Simulation summary

r2SCAN+rVV10 predicts that the reaction [C6H13S]* + Mo(CO)6 → [C6H13S]Mo(CO)5* + CO at a full inhibitor layer of hexanethiol (bound by HexSH → C6H13S* + ½ H2; 5.6 per nm²) on clean (100) surface of TiN (1.78 nm² supercell) (remark: not checked against measurements; from a constrained structure, not a true saddle) has a TS energy relative to separated reactants of 5.56 eV.
rev-vdW-DF2//r2SCAN+rVV10 predicts that the reaction HfCl4 → HfCl3* + Cl* at a full inhibitor layer of butyl(dimethylamino)dimethylsilane (bound by SiMe2(nBu)(NMe2) + H* → SiC6H15* + C2H7N; 2.5 per nm²) on amorphous HfO2 with 6.7 OH/nm² (1.19 nm² supercell) (remark: not checked against measurements; one patch of a glass that a learned potential made; the top may be a constrained point on the way into the layer; the top of the way in, as none of the reaction's own was located) has a TS energy relative to separated reactants of 1.11 eV and a change in transition-state energy on inhibition, inhibited minus uninhibited, most favourable site on each surface of 2.87 eV.
rev-vdW-DF2//r2SCAN+rVV10 predicts that the reaction C3H7O* + H2O → iPrOH + OH* at a full inhibitor layer of isopropanol (bound by iPrOH → C3H7O* + ½ H2; 4.0 per nm²) on bare W(110) (1.48 nm² cell) (remark: r2SCAN+rVV10 missed its lab check on layers' densities and losses; the top comes before the co-reactant splits) has a TS energy relative to separated reactants of -0.22 eV.
r2SCAN+rVV10 predicts that the reaction HfCp2Me2 → HfC11H13* + CH3* (HfCp2Me2 = bis(cyclopentadienyl)dimethylhafnium) at a full inhibitor layer of butanethiol (bound by BuSH → C4H9S* + ½ H2; 6.1 per nm²), less one molecule per cell, on Cu(111) (clean surface) (1.48 nm² supercell) (remark: not checked against measurements; a surface atom is drawn up, over an unknown barrier; from a constrained structure, not a true saddle; the inhibitors move aside, over an unknown barrier) has a TS energy relative to separated reactants of 4.89 eV, an activation energy from the adsorbed state of 5.52 eV and a change in transition-state energy on inhibition, inhibited minus uninhibited, most favourable site on each surface of 5.22 eV.